We ran DFT (r2SCAN) on the (100) face of PtSi<sub>51</sub> [#1] and found that its surface energy per unit area is 1.56 J/m².

When the (110) face of As<sub>4</sub>Ir<sub>4</sub>K<sub>3</sub> [#217] is calculated with r²SCAN+rVV10, the surface energy per unit area is 0.89 J/m².

When the (011) face of OsRe [#51] is calculated with DFT (r2SCAN), the surface energy per unit area is 3.40 J/m².

We ran DFT (r2SCAN) on the (001) surface of Nb3Os2CuSn3 [Cc] (remark: may be polar) and found that its surface energy per unit area is 1.85 J/m².

When the (103) face of MoSi2-type PdTi<sub>2</sub> [#139] is calculated with r²SCAN+rVV10, the surface energy per unit area is 2.17 J/m².

We ran r²SCAN+rVV10 on the (10-12) face of AlHfPt<sub>2</sub> [#194] and found that its surface energy per unit area is 2.34 J/m².

When the (0001) surface of Au2Ge5Te6Se2 [P-3m1] is calculated with DFT (r2SCAN), the surface energy per unit area is 0.05 J/m².

We ran DFT (PBE) on the (110) face of Cs<sub>4</sub>LiO<sub>4</sub>Si [#2] and found that its surface energy per unit area is 0.07 J/m².

We ran DFT (PBE) on the (010) surface of BaTh2IrPt2 [Cmcm] and found that its surface energy per unit area is 0.18 J/m².

When the (112) face of LaPtSi<sub>3</sub> [#107] is calculated with DFT (r2SCAN), the surface energy per unit area is 1.16 J/m².

When the (100) face of ordered Cs<sub>0.5</sub>Na<sub>0.5</sub>Pd<sub>2</sub>P<sub>2</sub> [#26] (terminated at a different atomic plane) is calculated with DFT (r2SCAN), the surface energy per unit area is 0.46 J/m².

We ran DFT (r2SCAN) on the (01-11) surface of BaTh2As3 [P-3m1] and found that its surface energy per unit area is 0.90 J/m².